According to r²SCAN+rVV10, a surface Si atom (bonded to 4 N, and to O of the adsorbate; 1.7 Å below the adsorbate-free surface's top heavy atom) beside intact adsorbed butanal on amorphous Si₃N₄ surface with 4.3 NH₂ and 4.3 NH groups per nm² (adsorbed at an areal density of 0.86/nm²) (remark: one small patch, and a learned potential made the glass; the surface is metastable, as it has a lower form; at best metastable, as a reacted form is lower) has a minimum bond distance r_min(Si–N) of 1.75 angstrom, a length of the longest silicon–nitrogen bond of 1.92 angstrom and a r(Si_surf–O_ads) of 1.76 angstrom.